{"compound": "CS2", "space_group": "P42/mnm", "method": "PET-MAD-S 1.6+D3(BJ) (machine-learned potential)", "remark": "doubtful: it relaxed to a cell whose proportions differ from the given one's by over 8%", "B_0 [GPa]": 4}
{"compound": "HfPd6Al", "space_group": "Amm2", "method": "PET-MAD-S 1.6 (machine-learned potential)", "B_0 [GPa]": 160}
{"compound": "Rh4Cu2In2BC", "space_group": "I4/mmm", "method": "PET-OMat-S (machine-learned potential)", "B_0 [GPa]": 173}
{"compound": "CaRh3Ga2", "space_group": "P6/mmm", "method": "HSE06", "B_0 [GPa]": 137}
{"compound": "AcCuTeO6", "space_group": "P312", "method": "SevenNet-l3i5 (machine-learned potential)", "B_0 [GPa]": 116}
{"compound": "SrCa5Se6", "space_group": "C2/m", "method": "PET-OMat-S (machine-learned potential)", "B_0 [GPa]": 48}
{"compound": "MgHg2ZnTe4", "space_group": "I-4", "method": "MACE-MPA-0 (machine-learned potential)", "B_0 [GPa]": 37}
{"compound": "Pt2Se3", "space_group": "R-3m", "method": "rVV10", "B_0 [GPa]": 71}
{"compound": "SrSb4O6Br2", "space_group": "I4/mmm", "method": "rVV10", "B_0 [GPa]": 48}
{"compound": "Co4PtPd3", "space_group": "R3m", "method": "MACE-MPA-0 (machine-learned potential)", "B_0 [GPa]": 188}
{"compound": "Ru4CuPt3Al8", "space_group": "I4/mmm", "method": "PET-OMat-S (machine-learned potential)", "B_0 [GPa]": 182}
{"compound": "NiIn5", "space_group": "Pmma", "method": "MACE-MPA-0 (machine-learned potential)", "B_0 [GPa]": 48}
{"compound": "IrInS4", "space_group": "P2/m", "system": "at the lattice parameters of IrAuS4", "method": "PET-MAD-S 1.6 (machine-learned potential)", "B_0 [GPa]": 56}
{"compound": "Ag6Si", "space_group": "P4/mmm", "method": "PET-OMat-S (machine-learned potential)", "B_0 [GPa]": 80}
{"compound": "Zr3TiBi4", "space_group": "P3m1", "method": "SevenNet-l3i5 (machine-learned potential)", "B_0 [GPa]": 71}
{"compound": "IrCo", "space_group": "I41/amd", "method": "PET-OMat-S (machine-learned potential)", "B_0 [GPa]": 182}
{"compound": "CsGeSbBr6", "space_group": "P312", "method": "HSE06", "B_0 [GPa]": 11}
{"compound": "Ag2Ni5", "space_group": "I4/mmm", "method": "PET-OMat-S (machine-learned potential)", "B_0 [GPa]": 151}
{"compound": "SiCl3", "space_group": "R-3", "method": "PET-OMat-S+D3(BJ) (machine-learned potential)", "B_0 [GPa]": 6}
{"compound": "FeCo2B4", "space_group": "Immm", "method": "r²SCAN", "B_0 [GPa]": 279}
{"compound": "Zr4ZnCd", "space_group": "P4/nmm", "method": "PET-MAD-S 1.6 (machine-learned potential)", "B_0 [GPa]": 81}
{"compound": "ScCu3AlO6", "space_group": "R3m", "method": "MACE-MPA-0 (machine-learned potential)", "B_0 [GPa]": 158}
{"compound": "LaPt2Zn3", "space_group": "P6/mmm", "method": "PET-OMat-S (machine-learned potential)", "B_0 [GPa]": 104}
{"compound": "GaAl2Bi3", "space_group": "P3m1", "method": "PET-OMat-S (machine-learned potential)", "B_0 [GPa]": 37}
{"compound": "Cu2ZnGeTe4", "space_group": "Aem2", "method": "MACE-MPA-0 (machine-learned potential)", "B_0 [GPa]": 44}
{"compound": "Ca3HfRh8", "space_group": "P3m1", "method": "MACE-MPA-0 (machine-learned potential)", "B_0 [GPa]": 126}
{"compound": "Mn3CoMoGe3", "space_group": "P6322", "method": "MACE-MPA-0 (machine-learned potential)", "B_0 [GPa]": 121}
{"compound": "Ti2FeIrCo2Al2", "space_group": "P-4m2", "method": "r²SCAN", "remark": "doubtful", "B_0 [GPa]": 177}
{"compound": "Y2AuCu", "space_group": "Fm-3m", "method": "r²SCAN", "B_0 [GPa]": 86}
{"compound": "CdHg3BeTe5", "space_group": "R3m", "method": "MACE-MPA-0+D3(BJ) (machine-learned potential)", "B_0 [GPa]": 43}
{"compound": "Al3CdBi", "space_group": "P21/m", "method": "GGA-PBEsol", "B_0 [GPa]": 64}
{"compound": "TaMoCo5Pt", "space_group": "P4/mmm", "method": "GGA-PBEsol", "B_0 [GPa]": 280}